Computed values

We ran r2SCAN+rVV10//rev-vdW-DF2 on the reaction SiH4* + F* → SiH3* + HF* on Ru/Si-terminated CsCl-type RuSi(110) precovered with 12.3 F per nm² (0.97 nm² cell) (remark: the same calculation in rev-vdW-DF2 missed its lab check on clean surfaces' barriers; the surface itself rearranges; the layer rearranges into a lower form than its reference; an adsorbed state may be short-lived; only a state on top of the layer, and a chemisorbed one may have been missed; it may split as it lands; the layer has a lower arrangement that the search missed; may include a further rebuilding of the surface) and found that its reaction barrier referenced to the separately adsorbed reactants is 1.15 eV.

When the Si(Hf)-C(O) associate in ordered Hf0.5Zr0.5O2 (Pc) (polar orthorhombic phase, Hf and Zr in alternate (001) planes, charge -2, at a 4-fold site of O, C1 symmetry, atom: the defect's C, with 1 Si, 2 Zr, 1 Hf and 2 O as neighbours) is calculated with r2SCAN meta-GGA (remark: the structure may be metastable in r2SCAN), the highest single-atom vibrational wavenumber with all other atoms frozen is 814 cm⁻¹, the ν̃_E (intermediate-stiffness axis, all other atoms fixed) is 601 cm⁻¹ and the Einstein wavenumber along the softest principal axis (all other atoms fixed) is 571 cm⁻¹.